DFT results

According to r²SCAN+rVV10, the band of the symmetric N-H stretch of weakly hydrogen-bonded NH2 bonded to Si (2 modes per cell) at the reacting site after the step N-H* + HfI4 → N-HfI3* + HI on β-Si₃N₄(0001) with 6.0 NH₂/nm² and 6.0 NH/nm² (computational cell 1.5 nm² in area) (remark: such values missed their lab check in r2SCAN+rVV10; the product may have lower forms; rough for a hydrogen-bonded group) has an anharmonic wavenumber estimated from a Morse potential of 3286 cm^-1.
According to r²SCAN+rVV10, the band of the O-H stretch of hydrogen-bonded OH bonded to Si (the lower in wavenumber of 2 such; one mode per cell) at the reacting site before the step O-H* + (O)2Hf(C5H5)(NMe2)* → (O)3Hf(C5H5)* + HNMe2 (earlier: HfCp(NMe2)3 binds at O-H and loses NMe2 as HNMe2, then the grafted group loses NMe2 as HNMe2 to another O-H) on a-SiO₂ (4.1 OH/nm²) (computational cell 1.5 nm² in area) (remark: such values missed their lab check in r2SCAN+rVV10; one small patch, and a learned potential made the glass; rough for a hydrogen-bonded group) has an anharmonic wavenumber estimated from a Morse potential of 3156 cm^-1.
According to r²SCAN+rVV10, the band of the S-H stretch of hydrogen-bonded SH2 bonded to Zn (the lower in wavenumber of 2 such; one mode per cell) at the reacting site after the step S-H* + SiMe3(NMe2) → S-SiMe3* + HNMe2 on zinc-blende ZnS(110) with 1 ML of H₂S (one per surface Zn), one-third dissociated into SH and H (computational cell 1.2 nm² in area) (remark: the product may have lower forms; rough for a hydrogen-bonded group) has an anharmonic wavenumber estimated from a Morse potential of 1570 cm^-1.
According to r²SCAN+rVV10, the band of the O-H stretch of hydrogen-bonded OH bonded to Si (one mode per cell) at the reacting site before the step O-H* + O-MoO2Cl* → (O)2MoO2* + HCl (earlier: MoO2Cl2 binds at O-H and loses Cl as HCl) on Si(100)-2×1 saturated with one OH and one H per dimer (OH groups aligned on one side of the row) (computational cell 1.2 nm² in area) (remark: rough for a hydrogen-bonded group) has an anharmonic wavenumber estimated from a Morse potential of 3337 cm^-1.